[r2SCAN] TiPd6Hg (P4/mmm): Hg quadrupolar coupling constant CQ (absolute value) = 51.4 MHz, highest zero-field quadrupole resonance frequency of the Hg nuclei = 25.7 MHz
[r2SCAN+rVV10] NaHgAlCl6 (C2): Hg quadrupolar coupling constant CQ (absolute value) = 562 MHz, highest zero-field quadrupole resonance frequency of the Hg nuclei = 281 MHz
[r2SCAN] Ca4PdAu (C2/c): Au quadrupolar coupling constant CQ (absolute value) = 111 MHz, highest zero-field quadrupole resonance frequency of the Au nuclei = 55.9 MHz
[r2SCAN] Eu3Ir4Ge4 (I-43m): Ir quadrupolar coupling constant CQ (absolute value) = 70.3 MHz, highest zero-field quadrupole resonance frequency of the Ir nuclei = 35.2 MHz
[r2SCAN] KHgRhF6 (Imma): Hg quadrupolar coupling constant CQ (absolute value) = 259 MHz, highest zero-field quadrupole resonance frequency of the Hg nuclei = 133 MHz
[r2SCAN] NiAuSn2 (Pmmn): Au quadrupolar coupling constant CQ (absolute value) = 332 MHz, highest zero-field quadrupole resonance frequency of the Au nuclei = 166 MHz
[r2SCAN] Ir2HfAl (I4/mmm): Hf quadrupolar coupling constant CQ (absolute value) = 161 MHz, highest zero-field quadrupole resonance frequency of the Hf nuclei = 34.4 MHz
[r2SCAN+rVV10] MgHgSe2 (Pmn21): Hg quadrupolar coupling constant CQ (absolute value) = 12.6 MHz, highest zero-field quadrupole resonance frequency of the Hg nuclei = 7.23 MHz
[r2SCAN+rVV10] Cs2BaHgSb2 (Pmc21): Hg quadrupolar coupling constant CQ (absolute value) = 443 MHz, highest zero-field quadrupole resonance frequency of the Hg nuclei = 222 MHz
[r2SCAN] Zr3RhPdAuZn3 (P-6): Au quadrupolar coupling constant CQ (absolute value) = 247 MHz, highest zero-field quadrupole resonance frequency of the Au nuclei = 123 MHz, Zn-site Vzz = 2.56 ×10²¹ V/m²
[r2SCAN+rVV10] C8H16Cl2CuHg2N8 (P-1): Hg quadrupolar coupling constant CQ (absolute value) = 778 MHz, highest zero-field quadrupole resonance frequency of the Hg nuclei = 391 MHz
[r2SCAN] SrIrSiO6 (P312): Ir quadrupolar coupling constant CQ (absolute value) = 172 MHz, highest zero-field quadrupole resonance frequency of the Ir nuclei = 86.1 MHz, Si-site Vzz = 0.38 ×10²¹ V/m², EFG asymmetry parameter η at the Si site = 0.12
[r2SCAN] BaAuZn2 (R3m): Au quadrupolar coupling constant CQ (absolute value) = 431 MHz, highest zero-field quadrupole resonance frequency of the Au nuclei = 216 MHz
[r2SCAN+U+rVV10] Na2MnAuBr6 (P1): Au quadrupolar coupling constant CQ (absolute value) = 396 MHz, highest zero-field quadrupole resonance frequency of the Au nuclei = 200 MHz
[r2SCAN] NiAu3As8 (R-3): Au quadrupolar coupling constant CQ (absolute value) = 28.5 MHz, highest zero-field quadrupole resonance frequency of the Au nuclei = 14.5 MHz
[r2SCAN] Sc2HfNiIr2Al3 (Amm2): Hf quadrupolar coupling constant CQ (absolute value) = 1062 MHz, highest zero-field quadrupole resonance frequency of the Hf nuclei = 210 MHz
[r2SCAN] CaHfTaIr2 (I-4m2): Hf quadrupolar coupling constant CQ (absolute value) = 2246 MHz, highest zero-field quadrupole resonance frequency of the Hf nuclei = 481 MHz
[r2SCAN] Sr2Rh3IrSn4 (P-4m2): Ir quadrupolar coupling constant CQ (absolute value) = 142 MHz, highest zero-field quadrupole resonance frequency of the Ir nuclei = 70.8 MHz
[r2SCAN] MgIr2Cu (C2/m): Ir quadrupolar coupling constant CQ (absolute value) = 116 MHz, highest zero-field quadrupole resonance frequency of the Ir nuclei = 65.0 MHz
[r2SCAN] NbPd6Au2 (P42/mnm): Au quadrupolar coupling constant CQ (absolute value) = 141 MHz, highest zero-field quadrupole resonance frequency of the Au nuclei = 71.1 MHz
[r2SCAN] SrCoZnGe2 (I-4m2): Co quadrupolar coupling constant CQ (absolute value) = 72.5 MHz, highest zero-field quadrupole resonance frequency of the Co nuclei = 14.9 MHz, Zn-site Vzz = -0.16 ×10²¹ V/m², EFG asymmetry parameter η at the Zn site = 0.39, Zn quadrupolar coupling constant CQ (absolute value) = 0.483 MHz, highest zero-field quadrupole resonance frequency of the Zn nuclei = 0.141 MHz
[r2SCAN] K2HgF5 (C2/c): Hg quadrupolar coupling constant CQ (absolute value) = 131 MHz, highest zero-field quadrupole resonance frequency of the Hg nuclei = 71.4 MHz
[r2SCAN] Ta4Rh5Ir4 (I4/m): Ir quadrupolar coupling constant CQ (absolute value) = 92.2 MHz, highest zero-field quadrupole resonance frequency of the Ir nuclei = 50.3 MHz
[r2SCAN] SrAu2In (R-3m): Au quadrupolar coupling constant CQ (absolute value) = 288 MHz, highest zero-field quadrupole resonance frequency of the Au nuclei = 144 MHz